optB88-vdW//rev-vdW-DF2 run on Ru(cyclo[CH2CHCHCHCHCH])(CO)3 adsorbed on Ru(0001) precovered with 7.5 CO per nm², supercell area of 1.59 nm² (remark: the same calculation in rev-vdW-DF2 missed its lab check on clean surfaces; an adsorbed state may be short-lived; it binds differently on the clean surface) finished: ΔΔE_ads vs. clean surface (positive = weaker binding) = 0.77 eV
RPBE//rev-vdW-DF2 run on the reaction SiBrCl3* → SiBrCl2* + Cl* on Si-terminated C54-TiSi2(111) (remark: the reactant is unbound in this method, so this means little) finished: E_TS − E_IS, with the adsorbed reactant as initial state = 0.88 eV
r²SCAN+rVV10 run on bare anatase TiO2(101) slab, etch step Br2(g) → Br (on 1 O) + Br (on 1 Ti) (Br2 breaking its Br-Br bond), cell area 1.16 nm² finished: ZPE correction to the activation energy from the adsorbed state = -0.02 eV, ZPE(TS) − ZPE(separated reactants) = -0.01 eV, vibrational zero-point correction to ΔE_ads of the unreacted molecule = 0.01 eV, change in zero-point energy from the separated reactants to the product = 0.00 eV
HSE06 run on an O vacancy with added S near the interface of amorphous HfO2 on amorphous InGaZn4O7, 0.6 Å into the amorphous InGaZn4O7 from interface 1 (remark: one site in one model; the glass itself may hold the carrier; includes a wider rearrangement of the stack; this method missed its lab check) finished: +4/0 CTL referenced to the VBM of amorphous InGaZn4O7 = 2.02 eV, +2/0 CTL referenced to the VBM of amorphous InGaZn4O7 = 2.01 eV
r²SCAN+rVV10 run on a-Al2O3 with a surface OH coverage of 7.2 per nm², full inhibitor layer of butylamine (bound by BuNH2 + OH* → C4H10N* + H2O), 1.11 nm² surface unit cell, packing density 3.6 molecules/nm² (remark: one patch of a glass that a learned potential made; some protons have moved; the full layer is unfavourable at 200 °C and 100 Pa; the slab has a lower form) finished: highest occupied Kohn-Sham eigenvalue of the slab, measured from the vacuum level = -5.52 eV, LUMO energy of the slab relative to the vacuum level = -0.94 eV
r²SCAN run on amorphous InGaZnO4 of low density (4.75 g/cm³), O atom (bonded to 2 In and 1 Zn; to 3 In and 1 Zn without the defect; 3.81 Å from the defect) at interstitial H (charge +1; as a hydroxyl; nearest metals In at 2.5 Å, In at 2.6 Å, In at 2.7 Å, Zn at 2.9 Å and Ga at 3.2 Å) (remark: not checked against measurements; a learned potential made the glass; without the cell's charged background, about 0.2 eV higher per unit of positive charge; with the core hole its sign may differ) finished: initial-state O 1s binding energy relative to the average for oxygen in the defect-free film = 0.44 eV, ΔE_B(O 1s, initial state) with respect to the same site in the defect-free cell = 0.14 eV
harmonic transition-state theory on rev-vdW-DF2 run on CH3CH2OH(a) + N(CH3)2(a) → HN(CH3)2(a) + CH3CH2O(a) on a W(110) surface (remark: this method missed its lab check on barriers) finished: base-10 logarithm of the per-site forward rate constant in s⁻¹ at 200 °C and unit coverages = 7.9, base-10 logarithm of the per-site forward rate constant in s⁻¹ at 300 °C and unit coverages = 8.8, base-10 logarithm of the per-site forward rate constant in s⁻¹ at 400 °C and unit coverages = 9.4, log10 of the reverse rate constant in s⁻¹ at 300 °C, per site at unit coverages = 2.9
scalar-relativistic r²SCAN run on isolated neutral O–La atom pair, lowest-energy state found, zero impact parameter, as a function of c.m. collision energy (remark: not checked against measurements; r2SCAN's free La atom has a configuration that isn't the lowest in CCSD(T)) finished: distance of closest approach at 1 eV = 1.337 Å, distance of closest approach at 3 eV = 1.307 Å, distance of closest approach at 10 eV = 1.227 Å, distance of closest approach at 30 eV = 1.099 Å, distance of closest approach at 100 eV = 0.909 Å
TASK run on near-interface O vacancy in the nitrided SiO2/4H-SiC system on the polar (0001) and (000-1) faces, 4.3 Å inside amorphous SiO2 from interface 2 between nitrided SiO2 and the (000-1) C face of 4H-SiC, 2-fold Si-coordinated site (remark: one site in one model; a metastable level in HSE06; not converged with the cell's size; the same calculation in HSE06 missed its lab check) finished: +2/+1 trap level above the valence band edge of 4H-SiC = 0.65 eV
scalar-relativistic r²SCAN run on isolated neutral Ti–Te atom pair, different orbitals for different spins, lowest state found finished: ⟨S²⟩ at 2 Å = 2.04, ⟨S²⟩ at 2.2 Å = 2.06
PBE0-D3(BJ) run on gaseous Ti(NHMe)(NMe2)3 finished: shortest Ti-N distance, centre to ligand = 1.895 Å, longest Ti-N bond length, centre to ligand = 1.913 Å, partial charge on the central Ti from IAO population analysis = 1.33 e, Bader charge of the central Ti atom = 2.12 e
r²SCAN run on InP (indium phosphide) (F-43m, no. 216), [221] tensile deformation with full transverse and shear relaxation finished: true tensile stress at 15% strain = 11.2 GPa, true tensile stress at 17.5% strain = 11.9 GPa, true tensile stress at 20% strain = 12.2 GPa, true tensile stress at 22.5% strain = 11.8 GPa
r²SCAN+rVV10 run on Mo(110) with 8.0 F per nm² on its terrace, etch step *MoO2F + *F → MoO2F2(g) (the Mo is an adatom, and takes F from the terrace), 1.12 nm² cell (remark: the saddle covers only part of the step; the saddle may be that of another motion) finished: zero-point correction to the activation barrier (from an intermediate) = -0.02 eV
HSE06 on r²SCAN geometries run on amorphous In-Ga-Zn-O (In:Ga:Zn = 2:3:1), O atom (bonded to 1 In and 2 Ga; 2.60 Å from the defect) at an O vacancy (charge 0; the missing O was bonded to 1 In and 2 Ga; nearest metals Ga at 1.4 Å, Ga at 1.7 Å, In at 2.3 Å, Ga at 3.5 Å and Zn at 3.6 Å) (remark: such values missed their lab check; a learned potential made the glass) finished: ¹⁷O C_Q = 5.87 MHz
DD-RSH-CAM run on BN (boron nitride) (F-43m, no. 216), As_N finished: most positive stable charge state = 2 e, lower end of the stable charge-state range = 0.00 e
r²SCAN ΔSCF on r²SCAN+rVV10 geometries run on amorphous SiO2 surface at a coverage of 4.1 OH per nm², Si atom (in C2H7OSi; bonded to O and 2 C, and to O of the surface) of the adsorbed product of the step O-SiMe2(NMe2)* + H2O → O-SiMe2(OH)* + HNMe2 (earlier: SiMe2(NMe2)2 binds at O-H and loses NMe2 as HNMe2), 0.69 nm⁻² coverage (remark: not checked against measurements; one small patch, and a learned potential made the glass; the surface is metastable, as it has a lower form; the product may have lower forms) finished: Si 2p3/2 binding energy shift with respect to Si bound to 2 N and 2 C in gas-phase bis(dimethylamino)dimethylsilane = 1.48 eV, initial-state part of the Si 2p3/2 shift (relative to Si bonded to 2 N and 2 C in gaseous SiMe2(NMe2)2) = 1.68 eV, final-state (screening) part of the Si 2p3/2 shift (relative to Si bonded to 2 N and 2 C in gaseous SiMe2(NMe2)2) = -0.20 eV
r²SCAN+rVV10 run on one Ti atom on free-standing monolayer 1H-MoS2 with one S vacancy in the upper face, at 6% biaxial tension (remark: not checked against measurements; leaving the opening costs more) finished: E_a for penetration of the sheet from above, from the landing site = 0.83 eV, through-sheet diffusion barrier from below, starting at the landing site = 0.83 eV, through-plane migration barrier across the sheet from the deepest site = 0.93 eV
rev-vdW-DF2 run on decomposition of surface-bound CHF2 to surface-bound CF2 and hydrogen adatom on Ir(211) (remark: this method missed its lab check; the saddle is mainly another motion than the bond's breaking) finished: E_TS − E_IS, with the adsorbed reactant as initial state = 0.21 eV
optB88-vdW//r²SCAN+rVV10 run on bare (111) face of copper, reaction [C4H9O3P]H* + RuO4 → [C4H9O3P]ORuO2(OH)* at a full inhibitor layer of butylphosphonic acid (bound by BuPO3H2 → PC4H10O3* + ½ H2; 5.4 per nm²), surface cell area 1.48 nm² (remark: not checked against measurements) finished: apparent barrier (transition state vs. separated reactants) = 0.57 eV, ΔE_r for forming the adsorbed products from the non-interacting reactants = -1.28 eV
RPBE + defect scattering theory run on ZrSi2 (zirconium disilicide) (Cmcm, no. 63), Si_i (remark: not checked against measurements; another form has nearly the same energy) finished: orientationally averaged specific residual resistivity (dilute limit) = 45.1 μΩ cm per at.%
DD-RSH-CAM run on YAG (YAG) (Ia-3d, no. 230), B_O (remark: this charge state isn't settled) finished: d_NN(B–Al) at q = -2 = 1.94 Å, distance of the B atom from the lattice site, charge -2 = 0.15 Å, d_NN(B–Al) at q = -3 = 1.92 Å, distance of the B atom from the lattice site, charge -3 = 0.37 Å
r²SCAN run on amorphous In-Zn-O with In:Zn = 1:3, O atom (bonded to 2 In and 2 Zn at 1.95 to 2.24 Å), quenched sample no. 4, free of defects (remark: such values missed their lab check; a learned potential made the glass) finished: ¹⁷O C_Q = -1.59 MHz, η (EFG) = 0.86
scalar-relativistic MP2 run on isolated neutral N–Ir atom pair, lowest electronic state found, relative to the separated-atom limit (remark: not checked against measurements) finished: interaction energy at a separation of 0.2 Å = 8443.7 eV, interaction energy at a separation of 0.3 Å = 3380.7 eV, interaction energy at a separation of 0.35 Å = 2263.0 eV, interaction energy at a separation of 0.4 Å = 1561.8 eV, interaction energy at a separation of 0.45 Å = 1111.2 eV, interaction energy at a separation of 0.5 Å = 809.7 eV
r²SCAN-D4//ωB97X-D3(BJ) run on e + CoF(CO) → CO + CoF+ + 2e (dissociative ionization, gas phase) (remark: not checked against measurements) finished: thermodynamic energy threshold E_thr at 0 K = 11.27 eV
LAK on r²SCAN geometries run on amorphous In-Ga-Zn-O (In:Ga:Zn = 3:1:1), O atom (bonded to 2 In and 1 Ga; 3.39 Å from the defect) at interstitial H (charge +1; as a hydroxyl; nearest metals Ga at 2.5 Å, Zn at 2.6 Å, In at 2.7 Å, In at 2.9 Å and In at 3.1 Å) (remark: such values missed their lab check; a learned potential made the glass) finished: ¹⁷O C_Q = 4.30 MHz
r²SCAN+rVV10 run on tetragonal P42/nmc phase of HfO2 with Y (6.25% of cation sites) and Ti (3.12% of cation sites), charge-balanced by vacancies on 1.56% of the O sublattice, fully relaxed, single Hf29Y2TiO63 SQS finished: Z*(Y), mean = 3.99 e, Z*(Hf), mean = 5.24 e, Z*(Ti), mean = 4.86 e, Z*(O), mean = -2.61 e
r²SCAN run on HfN (Fm-3m), Mo migration by the vacancy mechanism, on Hf's site, paired with a vacancy of Hf, rich limits set by the pure elements or spontaneous vacancies, ignoring other compounds (remark: this method missed its lab check; diffusion in real samples may be far faster) finished: activation energy for diffusion including vacancy formation in the hafnium-rich limit = 4.85 eV, activation energy for diffusion including vacancy formation in the nitrogen-rich limit = 3.97 eV
r²SCAN-D4//ωB97X-D3(BJ) run on gas-phase protolysis Ni(CH2CHCH2)Cp + HCOOH → Ni(CH2CHCH2)(HCOO) + CpH (remark: the same calculation in ωB97M-V missed its lab check on activation energies; part of the path wasn't followed, so the barrier may be higher) finished: activation enthalpy at 298 K relative to the separated reactants on the singlet surface = 40.4 kJ mol⁻¹
rev-vdW-DF2//r²SCAN+rVV10 run on amorphous Si3N4 surface with 4.3 NH2 nm⁻² and 4.3 NH nm⁻², MoO2Cl2 adsorbed on a full inhibitor layer of hexafluoroacetylacetone (enol) (bound by Hhfac + NH2* → C5HO2F6* + NH3; 1.7 per nm²), surface cell area 1.16 nm² (remark: not checked against measurements; one patch of a glass that a learned potential made; the slab has a lower form) finished: energy of molecular adsorption, with negative values meaning bound = -0.33 eV
transition-state theory on rev-vdW-DF2//r²SCAN+rVV10 run on hydroxylated monoclinic HfO2(-111), with 2.3 terminal OH and 2.3 bridging OH per nm², reaction Hf(NMe2)4 → Hf(NMe2)3* + NMe2* (with further changes of bonds; Hf(NMe2)4 = tetrakis(dimethylamido)hafnium), 1.31 nm² cell, gas at 10 Pa (remark: this method missed its lab check on sticking probabilities; other bonds change too; with estimated vibrations) finished: lg(r_net / s⁻¹) per site, competing pathways excluded, T = 150 °C = 3.9, lg(r_net / s⁻¹) per site, competing pathways excluded, T = 250 °C = 4.1, lg(r_net / s⁻¹) per site, competing pathways excluded, T = 350 °C = 3.6, lg(r_net / s⁻¹) per site, competing pathways excluded, T = 450 °C = 2.0
RPBE on r²SCAN+rVV10 geometries run on single Ta adatom on a free-standing pristine 1T-HfS2 monolayer (remark: the same calculation in r2SCAN+rVV10 missed its lab check; may not be converged) finished: binding strength at the deepest site, measured from the isolated atom (positive if bound) = 4.68 eV, energy at the penetration transition state, referenced to the free atom = -2.29 eV
harmonic transition-state theory on rev-vdW-DF2 run on the reaction SiFN(CH3)2* → SiN(CH3)2* + F* on Co/Si-terminated CoSi(100) (remark: this method missed its lab check on barriers) finished: log10 k_fwd (s⁻¹) at 200 °C = 5.2, log10 k_fwd (s⁻¹) at 300 °C = 6.5, log10 k_fwd (s⁻¹) at 400 °C = 7.4, log10 of the reverse rate constant in s⁻¹ at 300 °C, per site at unit coverages = 11.6